Simulation summary

cubic Sr3S2F2 (space group #199) by r2SCAN => volume 26.4 Å3/atom